aluminum thiophosphate (P222), start: r²SCAN by GW (G0W0@r²SCAN) -> calculated energy gap 4.61 eV
LaPtSi (P63/mmc) by PBEsol with the coupling to phonons -> Sommerfeld coefficient 14.08 mJ/(mol K²)